Calculated properties

Crystal; Space group; Theory; Result
Zr3RhPt2In2Al; Amm2; DFT-r2SCAN; "mean Bader basin volume (Zr) 14.3 Å³; mean Bader basin volume (Rh) 24.1 Å³; mean Bader basin volume (Pt) 27.2 Å³; mean Bader basin volume (In) 19.8 Å³; mean Bader basin volume (Al) 8.0 Å³"
Au5Ge2Sb2; C2/m; DFT-r2SCAN; "mean Bader basin volume (Au) 24.0 Å³; mean Bader basin volume (Ge) 17.6 Å³; mean Bader basin volume (Sb) 24.2 Å³"
Nb2VRh5; Pbam; DFT-r2SCAN; "mean Bader basin volume (Nb) 12.5 Å³; mean Bader basin volume (V) 10.1 Å³; mean Bader basin volume (Rh) 16.4 Å³"
Y2Ru5SiB2; P4/mbm; DFT-r2SCAN; "mean Bader basin volume (Y) 12.5 Å³; mean Bader basin volume (Ru) 16.4 Å³; mean Bader basin volume (Si) 13.1 Å³; mean Bader basin volume (B) 8.2 Å³"
MgMoSn4; I4/mcm; DFT-r2SCAN; "mean Bader basin volume (Mg) 6.6 Å³; mean Bader basin volume (Mo) 21.3 Å³; mean Bader basin volume (Sn) 27.3 Å³"
NbV2W2; R-3m; DFT-r2SCAN; "mean Bader basin volume (Nb) 14.8 Å³; mean Bader basin volume (V) 11.3 Å³; mean Bader basin volume (W) 19.5 Å³"
Ta4GaAlB2; P-6m2; DFT-r2SCAN; "mean Bader basin volume (Ta) 14.8 Å³; mean Bader basin volume (Ga) 19.2 Å³; mean Bader basin volume (Al) 17.9 Å³; mean Bader basin volume (B) 11.6 Å³"
RbMnPaSe4; P21/m; r2SCAN+rVV10; "mean Bader basin volume (Rb) 29.1 Å³; mean Bader basin volume (Mn) 13.4 Å³; mean Bader basin volume (Pa) 20.6 Å³; mean Bader basin volume (Se) 34.4 Å³"
K6H4S; Cmcm; r2SCAN+rVV10; "mean Bader basin volume (K) 24.1 Å³; mean Bader basin volume (H) 21.2 Å³; mean Bader basin volume (S) 43.9 Å³"
SmPdAl; Pnma; DFT-r2SCAN; "mean Bader basin volume (Sm) 19.2 Å³; mean Bader basin volume (Pd) 28.8 Å³; mean Bader basin volume (Al) 13.5 Å³"
Na2CaCeF8; I-4m2; DFT-r2SCAN; "mean Bader basin volume (Na) 8.0 Å³; mean Bader basin volume (Ca) 11.3 Å³; mean Bader basin volume (Ce) 14.8 Å³; mean Bader basin volume (F) 14.8 Å³"
K3SiH7; C2/m; DFT-r2SCAN; "mean Bader basin volume (K) 22.1 Å³; mean Bader basin volume (Si) 4.8 Å³; mean Bader basin volume (H) 12.9 Å³"
Ag6PtCl12; R-3; r2SCAN+rVV10; "mean Bader basin volume (Ag) 18.7 Å³; mean Bader basin volume (Pt) 14.3 Å³; mean Bader basin volume (Cl) 25.2 Å³"
Pd12Ag5Au; C2/m; DFT-r2SCAN; "mean Bader basin volume (Pd) 15.7 Å³; mean Bader basin volume (Ag) 15.1 Å³; mean Bader basin volume (Au) 17.5 Å³"
Na2LaHgF8; P-1; DFT-r2SCAN; "mean Bader basin volume (Na) 8.4 Å³; mean Bader basin volume (La) 17.9 Å³; mean Bader basin volume (Hg) 16.0 Å³; mean Bader basin volume (F) 15.1 Å³"
Ta3WMo; C2/m; DFT-r2SCAN; "mean Bader basin volume (Ta) 15.9 Å³; mean Bader basin volume (W) 19.4 Å³; mean Bader basin volume (Mo) 17.7 Å³"